Calculated properties

Crystal, Space group, Case, Method, Remark, Result
BeCu2SiSe2S2, Pm, 2 + 2 superlattice, PET-MAD-S 1.6 (machine-learned potential), -, ΔEf -0.56 eV atom⁻¹
TiCoRhSi, Cmmm, 2/2 superlattice, r2SCAN meta-GGA, -, V/N 12.6 Å³/atom
SrZrAs₂, P6₃/mmc, -, rSCAN, doubtful: it includes the strain energy of another functional's geometry, ΔEf -1.35 eV atom⁻¹
In2H2SeS, P-1, 2 + 2 superlattice, rSCAN, -, conduction-band effective mass 0.29 mₑ
Pt₂Pd₂Ni₂AlGa, Pmmm, 1/1 superlattice, DFT-LDA, -, average DOS within approximately ±0.4 eV of the Fermi level 0.914 states/eV per atom; spin polarization ratio near the Fermi energy -8.75 %; highest spin moment of any atom 0.171 μ_B
PbAt2, -, "sheet, two layers, turned 180°, At over At", HSE06 hybrid DFT, -, "calculated direct gap Eg,dir 2.739 eV"
FeNiZn₄Ag₂, P4/mmm, -, DFT-LDA, -, total magnetic moment per atom 0.22 Bohr magnetons per atom
In2BrCl, Pmmn, 4 + 4 superlattice, evGW0@r2SCAN, -, calculated band gap Eg 1.96 eV